Simulation summary

compound & space group & system & theory & remark & ΔE per 58-atom cell with respect to the magnetic configuration with moments of up to 0.57 μB totalling 2.09 μB [eV] \\
\hline
TaP & I4_1md & unsupported Ø 1.57 nm nanowire with [110] axial orientation, made, 58 atoms/cell, cell formula Ta29P29, competing magnetic solution, m_max = 0.56 μ_B, Σm_i = 2.38 μ_B & DFT-r2SCAN & partly reconstructed from the ideal cut; magnetic here, unlike the bulk, perhaps spuriously & 0.018 \\